1. tungsten at the Σ13 (510)[001] symmetric tilt boundary of body-centered cubic Mo, Mo-site substitution, d = 3.0 Å from the GB plane, GB area per solute 0.76 nm²: r²SCAN (remark: this method missed its lab check) E_seg vs. substitutional solute in bulk Mo (E_seg < 0: segregation favored) 0.04 eV